gaseous Ni(CH2CHCH2)(CH3) by ωB97X-D3(BJ) -> molecular dipole moment 1.86 D
gaseous LaCl3(py), py: pyridine by PBE0-D3(BJ) -> dipole moment μ 7.38 D, orbital energy of the HOMO -8.25 eV, computed HOMO/LUMO gap, ΔEH-L 5.78 eV, zero-point vibrational correction 245.1 kJ mol⁻¹, standard molar entropy at 298 K 486 J/(mol K), harmonic wavenumber of the strongest infrared band 307 cm-1
gaseous Mo(C6H6), name: (benzene)molybdenum by ωB97M-V without VV10//ωB97X-D3(BJ) -> molecular dipole moment 3.05 D
gaseous OsF6, name: osmium hexafluoride by ωB97M-V without VV10//ωB97X-D3(BJ) -> molecular dipole moment 0.00 D
free pair of neutral gallium and tellurium atoms, lowest-lying state found, taken as positive with the positive pole at Te by scalar-relativistic r2SCAN -> μ at 1.4 Å separation 0.38 D, μ at 1.5 Å separation 0.13 D, μ at 1.6 Å separation -0.13 D, μ at 1.8 Å separation -0.68 D, μ at 2 Å separation -1.25 D, μ at 2.2 Å separation -1.84 D
free pair of neutral chromium and niobium atoms, lowest-lying state found, taken as positive with the positive pole at Nb by scalar-relativistic r2SCAN -> μ at 0.25 Å separation 4.59 D, μ at 0.3 Å separation 2.40 D, μ at 0.35 Å separation 1.96 D, μ at 0.4 Å separation 1.17 D, μ at 0.45 Å separation -1.00 D, μ at 0.5 Å separation -2.48 D
gaseous Mg(C5H5)2, from the crystal with space group P21/c, 2 formula units per primitive cell, hypothetical packing copied from the Fe analogue by rev-vdW-DF2 -> molecular dipole moment 0.00 D, mean Mg–C bond distance 2.330 Å
gaseous C8H12Si (SMILES C=C[Si](C=C)(C=C)C=C), from the crystal with space group Pbca, 8 formula units per primitive cell by rev-vdW-DF2 -> molecular dipole moment 0.24 D, lowest harmonic vibrational wavenumber 54 cm-1, mean Si–C bond distance 1.873 Å
gaseous CdCl2, from the crystal with space group R-3m, 1 formula unit per primitive cell by rev-vdW-DF2 -> molecular dipole moment 0.00 D, lowest harmonic vibrational wavenumber 84 cm-1
gaseous Mo(NEt2)4 by PBE0-D3(BJ) -> dipole moment μ 0.00 D, orbital energy of the HOMO -3.87 eV, computed HOMO/LUMO gap, ΔEH-L 3.61 eV, zero-point vibrational correction 1457.5 kJ mol⁻¹, standard molar entropy at 298 K 782 J/(mol K), harmonic wavenumber of the strongest infrared band 3124 cm-1
gaseous Zr(OH)4, name: tetrahydroxozirconium by ωB97M-V without VV10//ωB97X-D3(BJ) -> molecular dipole moment 0.07 D
gaseous Nb(NMe2)3, name: tris(dimethylamido)niobium by ωB97M-V without VV10//ωB97X-D3(BJ) -> molecular dipole moment 0.47 D